We ran binary-encounter-Bethe (BEB) theory on Hartree-Fock orbitals with an ωB97M-V threshold on gaseous NiCl2 (name: nickel dichloride) (remark: not checked against measurements; Hartree-Fock's electronic state may differ from DFT's) and found that its peak electron-impact total ionization cross section (TICS) is 8.80 Å² and its electron energy at the ionization cross section maximum is 75 eV.